tetragonal GaGe6As [I-42m, No. 121] (temperature: 300) was studied in r²SCAN, where its LTC in the direction of easiest heat flow at 300 K from the phonon Boltzmann equation at the r2SCAN level equals 36.15 W/(m K), its average LTC at 300 K excluding isotope scattering, from r2SCAN Boltzmann transport calculations equals 38.00 W/(m K), its proportion of heat-carrying phonon scattering due to four-phonon interactions in an r2SCAN BTE calculation at 300 K equals 8.0 %, its r2SCAN BTE mean free path Λ_50 at 50% thermal conductivity accumulation at 300 K equals 223.2 nm, its κ_ph,a (300 K, r2SCAN BTE) equals 36.15 W/(m K) and its κ_lat,b (300 K, BTE, r2SCAN) equals 36.15 W/(m K).
Within r²SCAN, orthorhombic Lu2CrTh3O12 [Cmmm, No. 65] (temperature: 300) is found to have a LTC in the direction of easiest heat flow at 300 K from the phonon Boltzmann equation at the r2SCAN level of 7.16 W/(m K), an average LTC at 300 K excluding isotope scattering, from r2SCAN Boltzmann transport calculations of 5.51 W/(m K), a proportion of heat-carrying phonon scattering due to four-phonon interactions in an r2SCAN BTE calculation at 300 K of 7.3 %, a r2SCAN BTE mean free path Λ_50 at 50% thermal conductivity accumulation at 300 K of 16.4 nm, a κ_ph,a (300 K, r2SCAN BTE) of 7.16 W/(m K) and a κ_lat,b (300 K, BTE, r2SCAN) of 7.09 W/(m K).
delafossite CuGaO2 [R-3m] (temperature: 300) was studied in r²SCAN, where its LTC in the direction of easiest heat flow at 300 K from the phonon Boltzmann equation at the r2SCAN level equals 41.99 W/(m K), its average LTC at 300 K excluding isotope scattering, from r2SCAN Boltzmann transport calculations equals 30.07 W/(m K), its proportion of heat-carrying phonon scattering due to four-phonon interactions in an r2SCAN BTE calculation at 300 K equals 15.2 %, its r2SCAN BTE mean free path Λ_50 at 50% thermal conductivity accumulation at 300 K equals 122.4 nm, its κ_ph,a (300 K, r2SCAN BTE) equals 23.28 W/(m K) and its κ_lat,b (300 K, BTE, r2SCAN) equals 23.28 W/(m K).
zinc-blende BePo [F-43m, No. 216] (temperature: 300) was studied in r²SCAN, where its LTC in the direction of easiest heat flow at 300 K from the phonon Boltzmann equation at the r2SCAN level equals 49.21 W/(m K), its average LTC at 300 K excluding isotope scattering, from r2SCAN Boltzmann transport calculations equals 49.21 W/(m K), its proportion of heat-carrying phonon scattering due to four-phonon interactions in an r2SCAN BTE calculation at 300 K equals 11.9 %, its r2SCAN BTE mean free path Λ_50 at 50% thermal conductivity accumulation at 300 K equals 152.5 nm, its κ_ph,a (300 K, r2SCAN BTE) equals 49.21 W/(m K) and its κ_lat,b (300 K, BTE, r2SCAN) equals 49.21 W/(m K).
Experiment gives AgGaTe2 (I-42d) a thermal conductivity of 1 W/(m K) (chalcopyrite, 300 K). tetragonal AgGaTe2 [I-42d, No. 122] (temperature: 300) was studied in r²SCAN+rVV10, where its LTC in the direction of easiest heat flow at 300 K from the phonon Boltzmann equation at the r2SCAN level equals 1.60 W/(m K), its average LTC at 300 K excluding isotope scattering, from r2SCAN Boltzmann transport calculations equals 1.58 W/(m K), its proportion of heat-carrying phonon scattering due to four-phonon interactions in an r2SCAN BTE calculation at 300 K equals 27.0 %, its r2SCAN BTE mean free path Λ_50 at 50% thermal conductivity accumulation at 300 K equals 43.9 nm, its κ_ph,a (300 K, r2SCAN BTE) equals 1.60 W/(m K) and its κ_lat,b (300 K, BTE, r2SCAN) equals 1.60 W/(m K).
monoclinic Be2PO3N [P21/m, No. 11] (temperature: 300) was studied in r²SCAN, where its LTC in the direction of easiest heat flow at 300 K from the phonon Boltzmann equation at the r2SCAN level equals 88.10 W/(m K), its average LTC at 300 K excluding isotope scattering, from r2SCAN Boltzmann transport calculations equals 47.66 W/(m K), its proportion of heat-carrying phonon scattering due to four-phonon interactions in an r2SCAN BTE calculation at 300 K equals 4.0 %, its r2SCAN BTE mean free path Λ_50 at 50% thermal conductivity accumulation at 300 K equals 75.2 nm, its κ_ph,a (300 K, r2SCAN BTE) equals 28.65 W/(m K) and its κ_lat,b (300 K, BTE, r2SCAN) equals 88.10 W/(m K).
monoclinic Rb2HgZn2GeTe6 [P21, No. 4] was studied in r²SCAN+rVV10, where its LTC in the direction of easiest heat flow at 300 K from the phonon Boltzmann equation at the r2SCAN level equals 0.35 W/(m K).
Within r²SCAN+rVV10, CdIn2SnP4 [I-42m] (temperature: 300) is found to have a LTC in the direction of easiest heat flow at 300 K from the phonon Boltzmann equation at the r2SCAN level of 26.72 W/(m K), an average LTC at 300 K excluding isotope scattering, from r2SCAN Boltzmann transport calculations of 27.84 W/(m K), a proportion of heat-carrying phonon scattering due to four-phonon interactions in an r2SCAN BTE calculation at 300 K of 19.5 %, a r2SCAN BTE mean free path Λ_50 at 50% thermal conductivity accumulation at 300 K of 477.8 nm, a κ_ph,a (300 K, r2SCAN BTE) of 26.72 W/(m K) and a κ_lat,b (300 K, BTE, r2SCAN) of 26.72 W/(m K).
trigonal CdCl2 [P-3m1, No. 164] (temperature: 300) was studied in r²SCAN+rVV10, where its LTC in the direction of easiest heat flow at 300 K from the phonon Boltzmann equation at the r2SCAN level equals 3.60 W/(m K), its average LTC at 300 K excluding isotope scattering, from r2SCAN Boltzmann transport calculations equals 2.71 W/(m K), its proportion of heat-carrying phonon scattering due to four-phonon interactions in an r2SCAN BTE calculation at 300 K equals 11.6 %, its r2SCAN BTE mean free path Λ_50 at 50% thermal conductivity accumulation at 300 K equals 16.4 nm, its κ_ph,a (300 K, r2SCAN BTE) equals 3.60 W/(m K) and its κ_lat,b (300 K, BTE, r2SCAN) equals 3.60 W/(m K).
orthorhombic CsInSb4 [Pnma, No. 62] (temperature: 300) was studied in r²SCAN+rVV10, where its LTC in the direction of easiest heat flow at 300 K from the phonon Boltzmann equation at the r2SCAN level equals 2.84 W/(m K), its average LTC at 300 K excluding isotope scattering, from r2SCAN Boltzmann transport calculations equals 1.40 W/(m K), its proportion of heat-carrying phonon scattering due to four-phonon interactions in an r2SCAN BTE calculation at 300 K equals 14.0 %, its r2SCAN BTE mean free path Λ_50 at 50% thermal conductivity accumulation at 300 K equals 15.8 nm, its κ_ph,a (300 K, r2SCAN BTE) equals 0.73 W/(m K) and its κ_lat,b (300 K, BTE, r2SCAN) equals 2.84 W/(m K).
Within r²SCAN, tetragonal CsTaO3 [P4mm, No. 99] (temperature: 300) is found to have a LTC in the direction of easiest heat flow at 300 K from the phonon Boltzmann equation at the r2SCAN level of 5.22 W/(m K), an average LTC at 300 K excluding isotope scattering, from r2SCAN Boltzmann transport calculations of 4.16 W/(m K), a proportion of heat-carrying phonon scattering due to four-phonon interactions in an r2SCAN BTE calculation at 300 K of 10.3 %, a r2SCAN BTE mean free path Λ_50 at 50% thermal conductivity accumulation at 300 K of 7.4 nm, a κ_ph,a (300 K, r2SCAN BTE) of 5.22 W/(m K) and a κ_lat,b (300 K, BTE, r2SCAN) of 5.22 W/(m K).
tetragonal Al4C2SeS [I-4, No. 82] was studied in r²SCAN, where its LTC in the direction of easiest heat flow at 300 K from the phonon Boltzmann equation at the r2SCAN level equals 34.96 W/(m K) and its r2SCAN isotope effect P = (κ_pure − κ_nat)/κ_nat on the lattice thermal conductivity at 300 K equals 7.5 %.
hexagonal KSnSb [P63mc, No. 186] was studied in r²SCAN+rVV10, where its LTC in the direction of easiest heat flow at 300 K from the phonon Boltzmann equation at the r2SCAN level equals 2.73 W/(m K).
triclinic Cs2NaLiHfO4 [P-1, No. 2] (temperature: 300) was studied in r²SCAN, where its LTC in the direction of easiest heat flow at 300 K from the phonon Boltzmann equation at the r2SCAN level equals 0.92 W/(m K), its average LTC at 300 K excluding isotope scattering, from r2SCAN Boltzmann transport calculations equals 0.78 W/(m K), its proportion of heat-carrying phonon scattering due to four-phonon interactions in an r2SCAN BTE calculation at 300 K equals 21.0 %, its r2SCAN BTE mean free path Λ_50 at 50% thermal conductivity accumulation at 300 K equals 5.4 nm, its κ_ph,a (300 K, r2SCAN BTE) equals 0.90 W/(m K) and its κ_lat,b (300 K, BTE, r2SCAN) equals 0.74 W/(m K).
triclinic Mg4Zr13O30 [P-1, No. 2] (temperature: 300) was studied in r²SCAN, where its LTC in the direction of easiest heat flow at 300 K from the phonon Boltzmann equation at the r2SCAN level equals 1.74 W/(m K), its average LTC at 300 K excluding isotope scattering, from r2SCAN Boltzmann transport calculations equals 1.50 W/(m K), its proportion of heat-carrying phonon scattering due to four-phonon interactions in an r2SCAN BTE calculation at 300 K equals 17.9 %, its r2SCAN BTE mean free path Λ_50 at 50% thermal conductivity accumulation at 300 K equals 2.0 nm, its κ_ph,a (300 K, r2SCAN BTE) equals 1.54 W/(m K) and its κ_lat,b (300 K, BTE, r2SCAN) equals 1.65 W/(m K).
rhombohedral BiGaO3 [R3c, No. 161] (temperature: 300) was studied in r²SCAN, where its LTC in the direction of easiest heat flow at 300 K from the phonon Boltzmann equation at the r2SCAN level equals 4.62 W/(m K), its average LTC at 300 K excluding isotope scattering, from r2SCAN Boltzmann transport calculations equals 4.23 W/(m K), its proportion of heat-carrying phonon scattering due to four-phonon interactions in an r2SCAN BTE calculation at 300 K equals 12.1 %, its r2SCAN BTE mean free path Λ_50 at 50% thermal conductivity accumulation at 300 K equals 48.3 nm, its κ_ph,a (300 K, r2SCAN BTE) equals 4.03 W/(m K) and its κ_lat,b (300 K, BTE, r2SCAN) equals 4.03 W/(m K).
Within r²SCAN+rVV10, cubic MgBe3Te4 [P-43m, No. 215] (temperature: 300) is found to have a LTC in the direction of easiest heat flow at 300 K from the phonon Boltzmann equation at the r2SCAN level of 20.04 W/(m K), an average LTC at 300 K excluding isotope scattering, from r2SCAN Boltzmann transport calculations of 22.69 W/(m K), a proportion of heat-carrying phonon scattering due to four-phonon interactions in an r2SCAN BTE calculation at 300 K of 9.4 %, a r2SCAN BTE mean free path Λ_50 at 50% thermal conductivity accumulation at 300 K of 83.2 nm, a κ_ph,a (300 K, r2SCAN BTE) of 20.04 W/(m K) and a κ_lat,b (300 K, BTE, r2SCAN) of 20.04 W/(m K).
orthorhombic MgGeN2 was studied in r²SCAN, where its LTC in the direction of easiest heat flow at 300 K from the phonon Boltzmann equation at the r2SCAN level equals 67.57 W/(m K).
Experimentally, BeO (bromellite, P63mc) has a thermal conductivity of 370 W/(m K) (in the basal plane). zinc-blende BeO (temperature: 300, grain: 2) was studied in r²SCAN+rVV10, where its LTC in the direction of easiest heat flow at 300 K from the phonon Boltzmann equation at the r2SCAN level equals 470.51 W/(m K), its average LTC at 300 K excluding isotope scattering, from r2SCAN Boltzmann transport calculations equals 480.67 W/(m K), its proportion of heat-carrying phonon scattering due to four-phonon interactions in an r2SCAN BTE calculation at 300 K equals 5.0 %, its r2SCAN BTE mean free path Λ_50 at 50% thermal conductivity accumulation at 300 K equals 116.4 nm, its κ_ph,a (300 K, r2SCAN BTE) equals 470.51 W/(m K) and its κ_lat,b (300 K, BTE, r2SCAN) equals 470.51 W/(m K).
Within r²SCAN, ZrRhAs [F-43m] (temperature: 300) is found to have a LTC in the direction of easiest heat flow at 300 K from the phonon Boltzmann equation at the r2SCAN level of 23.16 W/(m K), an average LTC at 300 K excluding isotope scattering, from r2SCAN Boltzmann transport calculations of 23.65 W/(m K), a proportion of heat-carrying phonon scattering due to four-phonon interactions in an r2SCAN BTE calculation at 300 K of 6.7 %, a r2SCAN BTE mean free path Λ_50 at 50% thermal conductivity accumulation at 300 K of 44.9 nm, a κ_ph,a (300 K, r2SCAN BTE) of 23.16 W/(m K) and a κ_lat,b (300 K, BTE, r2SCAN) of 23.16 W/(m K).
tetragonal TcAlGe [P4/mmm, No. 123] (temperature: 300) was studied in r²SCAN (remark: without scattering by electrons; metallic, and in good metals electrons carry most of the heat; the lattice part leaves out scattering by electrons, so may be too high), where its LTC in the direction of easiest heat flow at 300 K from the phonon Boltzmann equation at the r2SCAN level equals 14.49 W/(m K), its average LTC at 300 K excluding isotope scattering, from r2SCAN Boltzmann transport calculations equals 13.49 W/(m K), its κ_ph,a (300 K, r2SCAN BTE) equals 14.49 W/(m K), its κ_lat,b (300 K, BTE, r2SCAN) equals 14.49 W/(m K) and its lattice thermal conductivity along the c axis at 300 K (BTE, r2SCAN) equals 9.41 W/(m K).
trigonal CaMg2AsP [P3m1, No. 156] (temperature: 300) was studied in r²SCAN, where its LTC in the direction of easiest heat flow at 300 K from the phonon Boltzmann equation at the r2SCAN level equals 6.56 W/(m K), its average LTC at 300 K excluding isotope scattering, from r2SCAN Boltzmann transport calculations equals 6.04 W/(m K), its proportion of heat-carrying phonon scattering due to four-phonon interactions in an r2SCAN BTE calculation at 300 K equals 5.3 %, its r2SCAN BTE mean free path Λ_50 at 50% thermal conductivity accumulation at 300 K equals 27.0 nm, its κ_ph,a (300 K, r2SCAN BTE) equals 6.56 W/(m K) and its κ_lat,b (300 K, BTE, r2SCAN) equals 6.56 W/(m K).
Within r²SCAN, rhombohedral RhIr3S6 [R3, No. 146] (temperature: 300) is found to have a LTC in the direction of easiest heat flow at 300 K from the phonon Boltzmann equation at the r2SCAN level of 25.98 W/(m K), an average LTC at 300 K excluding isotope scattering, from r2SCAN Boltzmann transport calculations of 25.11 W/(m K), a proportion of heat-carrying phonon scattering due to four-phonon interactions in an r2SCAN BTE calculation at 300 K of 2.4 %, a r2SCAN BTE mean free path Λ_50 at 50% thermal conductivity accumulation at 300 K of 155.5 nm, a κ_ph,a (300 K, r2SCAN BTE) of 24.13 W/(m K) and a κ_lat,b (300 K, BTE, r2SCAN) of 24.13 W/(m K).
monoclinic Zn2GeSiN4 [P21, No. 4] was studied in r²SCAN, where its LTC in the direction of easiest heat flow at 300 K from the phonon Boltzmann equation at the r2SCAN level equals 53.07 W/(m K).